DFT results

Cd9Se3Te5S (P31m), middle pair by hybrid DFT (HSE06) → lattice constant a 7.773 Å, lattice constant c 22.00 Å, shortest distance between the two S atoms 7.148 Å
trigonal K₃TiNb₂O₉ (No. 164), V_K[0] defect (site 1 of 2), 30-atom supercell, referenced to the pure elements by hybrid DFT (HSE06) (remark: doubtful: it includes the strain energy of another functional's geometry) → formation energy 5.35 eV
Ca3Co4Ga2 (C2/m) by DFT (PBEsol) (remark: without LO-TO splitting) → highest zone-center phonon 307 cm-1
orthorhombic Ba₂Au₂Sn (No. 71), (100)-oriented surface, slab thickness = 4.8 Å by DFT (PBEsol) (remark: doubtful: the gap is so narrow that the bands may be crossed or inverted) → calculated band gap 0.04 eV
trigonal Ca₂H₃Br (No. 164), Caᵢ[0] defect, 54-atom supercell, referenced to the pure elements by MACE-MPA-0 (machine-learned potential) → formation energy 3.06 eV
C11b Ti₂Pd by optB86b-vdW → density of states within about 0.4 eV of the Fermi level 0.797 states/eV per atom
monoclinic TaRu₅ (No. 15), Ru_Ta[0] defect, periodic cell with 36 atoms by DFT (r2SCAN) → mean outward shift of the defect site's first shell of neighbours -0.048 Å, largest shift of a host atom 0.082 Å
AgPb2ClBr4 (C2/m) by DFT (PBEsol) → lowest optical phonon at the zone centre (negative if imaginary) 31.06 cm⁻¹